First-principles data

(100) YCu₄Al₈ surface (space group No. 139), outermost layer a half-occupied layer of Al, subsurface Al and 4 Cu by r2SCAN => work function φ 4.48 eV
(111) CsCl-type ErAu surface, outermost layer a half-occupied layer of Au, subsurface Er by r2SCAN => work function φ 3.11 eV